{"formula": "α-quartz GeO2", "sg": "P3121", "case": "F on O's site next to Y on Ge's site, charge -1, spin 1/2, about C1 symmetry, nucleus: Ge with 3 O at 1.77 to 1.79 Å, with the most spin", "xc": "DD-PBE0 on HSE06 geometries", "remark": "this charge is never the stable one; the isotropic part lacks core polarization", "a_iso(⁷³Ge) [MHz]": -656, "⁷³Ge axial hyperfine parameter b (defined by A∥ = a + 2b) [MHz]": -18.6}
{"formula": "4H-SiC", "case": "calcium atom occupying a silicon lattice site, 4H polytype, charge +1, spin 3/2, on the quasi-cubic site of Si, about Cs symmetry, nucleus: C with 4 Si at 1.86 to 1.90 Å, 5.54 Å from the atom with the most spin, mean of 2 alike", "xc": "r2SCAN on HSE06 geometries", "remark": "a state with opposed spins is lower; the ground state is unsure; in a test radical the isotropic part was over 25% off the all-electron value", "isotropic HFCC for ¹³C [MHz]": 4.60, "dipolar part of the ¹³C hyperfine interaction, (A∥ − A_iso)/2 [MHz]": 2.51}
{"formula": "InP(110) (bare)", "case": "band of the In-O stretch of O bonded to In and Mo (one mode per cell) at the reacting site after the step MoO2Cl2 → MoO2Cl* + Cl*, 1.5 nm² cell", "xc": "rev-vdW-DF2", "remark": "the product may have lower forms", "harmonic frequency [cm⁻¹]": 313}
{"formula": "cubic Y2O3", "case": "hafnium atom occupying an yttrium lattice site, charge 0, spin 1/2, on the Y site with 6 O at a mean 2.28 Å, about C1 symmetry, nucleus: Y with 6 O at 2.24 to 2.38 Å, 3.82 Å from the atom with the most spin", "xc": "HSE06", "Voronoi spin population of the atom [electrons]": 0.158, "PAW-sphere s spin population of the atom [electrons]": 0.007, "p-projected spin magnetization within the atom's PAW sphere [electrons]": 0.025, "d contribution to the site's PAW-sphere spin magnetisation [electrons]": 0.072, "atomic f spin population ρ_f (PAW sphere) [electrons]": 0.004}
{"formula": "an extra Sc atom in organosilicate glass (SiCOH) with one methyl group to three Si", "case": "charge +1, mean over cells' lowest sites", "xc": "r2SCAN", "remark": "the glass is a bond-switching model", "QTAIM charge of Sc [e]": 2.05, "total spin moment M_tot [Bohr magnetons]": 0.0}
{"formula": "B1 MgO", "case": "nitrogen atom occupying an oxygen lattice site, net spin 1 μB at charge +2 and 2 μB at charge +1", "xc": "DD-r2SCAN + one-dimensional multiphonon theory with HSE06 coupling", "remark": "one charge is never the lowest (negative U); one vibration describes it poorly; the carrier moves to other atoms on the way, and a lower barrier may exist; other routes probably dominate; such values missed their lab check badly, and real capture can be far faster", "direct multiphonon-emission cross section for conduction-band electron capture at 300 K, q = +2 [cm²]": 2.9e-17}
{"formula": "chd* → cyclo[CH2CHCHCHCHCH]* + H* on Mo(110) with 10.7 CO nm⁻² preadsorbed", "case": "1.12 nm² cell, chd: 1,3-cyclohexadiene", "xc": "harmonic transition-state theory on RPBE//rev-vdW-DF2", "remark": "may be too fast, as any rise to the separated fragments isn't counted", "log10 of the rate constant of the forward reaction in s⁻¹ at 200 °C": -25.9, "log10 of the rate constant of the forward reaction in s⁻¹ at 300 °C": -19.7, "log10 of the rate constant of the forward reaction in s⁻¹ at 400 °C": -15.3}
{"formula": "single CH4 molecule interacting with a perfect freestanding hexagonal SiO2 bilayer", "case": "at the transition state for passing through", "xc": "r2SCAN+rVV10", "widening of the pore, nearest-O in-plane shift away from the guest, averaged [Å]": 0.14}
{"formula": "the transition state of the gas-phase protolysis MoOCl2F2 + HF → MoOClF3 + HCl", "case": "singlet path", "xc": "ωB97X-D3(BJ)", "r(H–Cl) for the bond being formed [Å]": 1.58, "Mayer bond order between the bond-forming H and Cl atoms": 0.46}
{"formula": "solid Mg(C2H12B2N)2(dme) (C2H12B2N has SMILES [BH3-][N+]([BH3-])(C)C)", "case": "molecular crystal, space group C2/c, 4 formula units per primitive cell", "xc": "rev-vdW-DF2", "Mg-O bond length (avg.) [Å]": 2.118, "Mg-B bond length (avg.) [Å]": 2.557, "intermolecular d_min(H···H) [Å]": 1.98, "closest intermolecular B···H contact [Å]": 2.92, "closest intermolecular O···H contact [Å]": 2.60}
{"formula": "wurtzite AlN", "case": "chromium atom occupying an aluminum lattice site, charge +2, spin 1/2, about Cs symmetry, nucleus: Al with 4 N at 1.87 to 1.97 Å, 3.16 Å from the atom with the most spin, mean of 2 alike", "xc": "HSE06", "remark": "the isotropic part lacks core polarization", "²⁷Al Fermi contact coupling A_iso [MHz]": 12.6, "²⁷Al dipolar hyperfine coupling b (A_∥ = a_iso + 2b) [MHz]": 1.40}
{"formula": "amorphous In-Zn oxide (In:Zn = 5:1)", "case": "In atom (neighbours O at 2.06, 2.11, 2.13 and 2.17 Å; H at 1.89 Å; nearest metal Zn at 2.99 Å; 1.89 Å from the defect) at an O vacancy holding one H (charge +1; as H on metal; the missing O was bonded to 3 In and 1 Zn; nearest metals In at 2.1 Å, In at 2.2 Å, In at 2.6 Å, Zn at 3.3 Å and In at 3.4 Å)", "xc": "LAK ΔSCF on r2SCAN geometries", "remark": "not checked against measurements; a learned potential made the glass; without the cell's charged background, about 0.2 eV higher per unit of positive charge", "In 3d core-level binding energy shift relative to the In average in the defect-free film [eV]": 0.15}
{"formula": "HfO2/SiO2 bilayer on Si(110)", "case": "Si dangling bond (backed by three Si, a centre of the Pb family) near the interface, 0.8 Å into the Si from interface 4, the lower (110) face of Si against SiO2, total charge 0, reaction: Si• + H2 → Si-H + H", "xc": "RPBE", "remark": "one path at one site in one model; the released atom ends up bonded, not free; the same calculation in HSE06 missed its lab check", "forward activation energy [eV]": 0.49, "reverse barrier [eV]": 0.49, "ΔE = E_final − E_initial [eV]": 0.00}
{"formula": "a-In-Ga-O (cation ratio In:Ga = 1:5)", "case": "Ga atom (bonded to 5 O; 3.78 Å from the defect) at an O vacancy holding one H (charge -1; as H on metal; the missing O was bonded to 3 Ga; nearest metals Ga at 1.8 Å, Ga at 1.8 Å, Ga at 2.6 Å, Ga at 3.4 Å and Ga at 3.5 Å)", "xc": "r2SCAN", "remark": "not checked against measurements; a learned potential made the glass; metals trap two of the electrons, and in HSE06 such forms are almost never as stable as charge +1; includes a lasting rearrangement of the glass; without the cell's charged background, about 0.2 eV higher per unit of positive charge; with the core hole its sign may differ", "initial-state ΔBE(Ga 1s) vs. the Ga mean in the defect-free film [eV]": 0.09, "initial-state ΔBE(Ga 1s) vs. the same atom without the defect [eV]": 0.05}
{"formula": "first reaction intermediate for OH⁻(aq) cleaving the Si-Si bond of Si(SiH3)2(OH)-SiH3 (a silicon cluster model)", "case": "no further explicit waters, etchant at 1 mol/L, associative path; at this point: adduct", "xc": "B3LYP-D4/C-PCM", "Si-Si bond distance (bond to the leaving group) [Å]": 2.360}
{"formula": "bare amorphous-InGaZnO4 surface", "case": "band of the antisymmetric deformation of CH3 bonded to two Zn (2 modes per cell) at the reacting site after the step AlMe2* → AlMe* + Me* (earlier: AlMe3 monomer dissociates at its bond to Me), 1.2 nm² cell", "xc": "PBEsol", "remark": "not checked against measurements; one small patch, and a learned potential made the glass; the product may have lower forms", "out-of-plane IR intensity per cell [km/mol]": 0.4}
{"formula": "diamond cubic Si", "sg": "Fd-3m", "case": "Au on Si's site next to Bi on Si's site, charge -1, spin 1/2, about C1 symmetry, nucleus: Bi with 3 Si at 2.62 Å and 1 Au at 2.78 Å, part of the defect, 3.81 Å from the atom with the most spin", "xc": "PBEsol on HSE06 geometries", "Voronoi spin population of the atom [electrons]": 0.009}
{"formula": "Ge(110) with a single hydrogen atom chemisorbed on each first-layer germanium atom", "case": "etch step (*Ge)(*GeH)2GeF + HF(g) + H2O(g) → (*GeH)2GeF2 + *GeH + H2O(g) (HF breaking the Ge-Ge back bond, with H2O as the proton's relay), 1.36 nm² cell", "xc": "transition-state theory on RPBE//r2SCAN+rVV10", "remark": "r2SCAN+rVV10 missed its lab check on barriers; a higher saddle may lie on the way; a lower path may exist", "log₁₀ of the surface reaction rate constant k (s⁻¹) from the adsorbed state at 25 °C": -23.5, "log₁₀ of the surface reaction rate constant k (s⁻¹) from the adsorbed state at 250 °C": -8.7, "log₁₀ of the surface reaction rate constant k (s⁻¹) from the adsorbed state at 600 °C": -0.9}
{"formula": "a-In-Zn-O (cation ratio In:Zn = 1:3)", "case": "O atom (bonded to 1 In and 3 Zn at 1.96 to 2.22 Å), defect-free, quenched sample 5", "xc": "r2SCAN with semicore states", "remark": "such values missed their lab check; a learned potential made the glass; the sign means little, as η is near 1", "¹⁷O quadrupolar coupling constant C_Q [MHz]": -1.80}
{"formula": "reaction CH* → C* + H* on Al-terminated γ-TiAl(110) precovered with 15.3 Al per nm²", "case": "1.37 nm² cell", "xc": "harmonic transition-state theory on optB88-vdW//rev-vdW-DF2", "remark": "the same calculation in rev-vdW-DF2 missed its lab check on clean surfaces' barriers", "log10 of the rate constant of the forward reaction in s⁻¹ at 200 °C": -1.9, "log10 of the rate constant of the forward reaction in s⁻¹ at 300 °C": 0.8, "log10 of the rate constant of the forward reaction in s⁻¹ at 400 °C": 2.7, "log10 of the reverse rate constant in s⁻¹ at 300 °C, per site at unit coverages": -2.6}
{"formula": "hexagonal ZrB2", "sg": "P6/mmm, No. 191", "case": "oxygen interstitial defect, most stable site, O next to 2 B, O taken from H2O with release of H2", "xc": "r2SCAN", "remark": "not checked against measurements", "solution energy without ZPE correction [eV]": 3.77, "ZPE-corrected solution energy [eV]": 3.59}
{"formula": "decomposition of surface-bound Rh acetylacetonate, Rh(acac)* → Rh(CH3C(O)CHC(CH2)O)* + H*, on Rh(100)", "case": "acac: acetylacetonate", "xc": "harmonic transition-state theory on optB88-vdW//rev-vdW-DF2", "remark": "the same calculation in rev-vdW-DF2 missed its lab check on barriers", "log10 of the rate constant of the forward reaction in s⁻¹ at 200 °C": 10.5, "log10 of the rate constant of the forward reaction in s⁻¹ at 300 °C": 10.9, "log10 of the rate constant of the forward reaction in s⁻¹ at 400 °C": 11.2, "log10 of the reverse rate constant in s⁻¹ at 300 °C, per site at unit coverages": 7.2}
{"formula": "O on Te's site beside O on Te's site in the same plane in free-standing monolayer 2H-MoTe2", "xc": "rev-vdW-DF2", "remark": "not checked against measurements", "defect formation energy in the neutral charge state, with chemical potentials set by O2 gas and solid Te [eV]": -3.77}
{"formula": "hydrogen loss from adsorbed CH3C(CH2)N (CH3C(CH2)N* → CH3C(CH)N* + H*) on the Ni/Si-terminated NiSi(010) slab with bulk axes b < a < c", "xc": "RPBE//rev-vdW-DF2", "remark": "not checked against measurements", "reaction energy with each species adsorbed separately [eV]": 0.19}
{"formula": "interstitial H atom close to the interface of HfO2/SiO2 with Si0.75Ge0.25(001) pseudomorphically strained to Si", "case": "3.7 Å into the Si0.75Ge0.25 from interface 1, the upper (001) face of Si0.75Ge0.25 against SiO2, bonded to 2 Si at charge +1, bonded to 1 Si at charge -1", "xc": "HSE06", "remark": "one site in one model", "integrated spin density in charge state +1 [Bohr magnetons]": 0.00, "nearest-neighbor distance of the H atom, to Si, charge state +1 [Å]": 1.602, "Q(H) from IAO analysis, charge state +1 [e]": -0.14}
{"formula": "gaseous CoH(chd)", "case": "name: (1,3-cyclohexadiene)hydridocobalt", "xc": "G0W0@ωB97X-D3(BJ)//ωB97X-D3(BJ)", "remark": "not checked against measurements", "vertical ionization energy from occupied level 19 (counted from the HOMO, degenerate levels as one) [eV]": 14.2, "vertical ionization energy from occupied level 20 (counted from the HOMO, degenerate levels as one) [eV]": 14.2, "vertical ionization energy from occupied level 21 (counted from the HOMO, degenerate levels as one) [eV]": 14.7, "vertical ionization energy from occupied level 22 (counted from the HOMO, degenerate levels as one) [eV]": 14.7, "vertical ionization energy from occupied level 23 (counted from the HOMO, degenerate levels as one) [eV]": 14.7, "vertical ionization energy from occupied level 24 (counted from the HOMO, degenerate levels as one) [eV]": 16.0}
{"formula": "cubic NiSi2", "sg": "Fm-3m, No. 225", "case": "fluorite-type structure, in shear on (111) along [11-2], other stresses relaxed", "xc": "PBEsol", "shear stress (true) at 1.4% applied shear strain [GPa]": 0.47, "shear stress (true) at 3.5% applied shear strain [GPa]": 1.20, "shear stress (true) at 7% applied shear strain [GPa]": 2.53, "shear stress (true) at 10.5% applied shear strain [GPa]": 3.95, "shear stress (true) at 14% applied shear strain [GPa]": 5.90, "shear stress (true) at 17.5% applied shear strain [GPa]": 8.59}
{"formula": "clean Al(111) single-crystal surface", "case": "ordered monolayer of the phosphonic acid C18H39O3P (R-PO(OH)2 → RPO3* + H2, R = octadecyl), 3.63 molecules per nm², 1 per cell", "xc": "rev-vdW-DF2", "total number of gauche linkages in the tails [per cell]": 0, "average number of bonds between adsorbate and surface, N_b [per molecule]": 3, "average O–Al bond length (molecule–surface) [Å]": 1.85}
{"formula": "fluorinated monoclinic HfO2(001), with 7.6 bridging F per nm²", "case": "surface Hf atom (bonded to 4 O and 2 F, and to O of the adsorbate; 1.1 Å below the adsorbate-free surface's top heavy atom) beside adsorbed atomic O, coverage 0.95 per nm²", "xc": "HSE06 ΔSCF on r2SCAN+rVV10 geometries", "remark": "its lab check passed, but had no case like this; one of several forms of this termination; the surface is metastable, as it has a lower form; its calibration, in a metal, may not carry over; less sure for a transition metal in a compound", "binding energy E_b of the hafnium 4f7/2 level with respect to the vacuum level of the surface without adsorbates (calibrated to one measured line) [eV]": 23.12}
{"formula": "formation of CH3COOH and Si(OH)(CH3)3 from CH3C(O)OOH and SiH(CH3)3 in aqueous solution", "case": "undissociated molecules at 1 mol/L in pure water, no explicit solvent", "xc": "ωB97M-V/C-PCM//B3LYP-D4", "remark": "checked against only a few measurements", "free energy of reaction ΔG_r (T = 25 °C) [kJ/mol]": -434.0}
{"formula": "cubic RuAl", "sg": "Pm-3m, No. 221", "case": "random distribution of Nb on the Al sublattice, 6.1 per 100 lattice sites, or 12% of the Al sites", "xc": "PBEsol", "mass per unit volume [g/cm3]": 8.36, "volume change relative to the perfect crystal with the same number of lattice sites (uncertainty at least 0.5 percentage points) [%]": 2.5}
{"formula": "amorphous multicomponent oxide with In, Ga and Zn cations in a mole ratio of 1:3:6", "case": "metal with a share of the trapped electrons at interstitial H (charge -1; with two electrons trapped on metals)", "xc": "HSE06 ΔSCF on r2SCAN geometries", "remark": "not checked against measurements; a learned potential made the glass; without the cell's charged background, about 0.2 eV higher per unit of positive charge; some sites may ionize in a larger cell; most sites include a lasting rearrangement of the glass; most sites are probably less stable than at charge +1", "Zn 2p BE shift vs. the defect-free film's Zn mean (lowest of 29 Zn sites) [eV]": -1.30, "Zn 2p core-level binding energy shift relative to the Zn average in the defect-free film (maximum over 29 sites where the atom is Zn) [eV]": 0.41}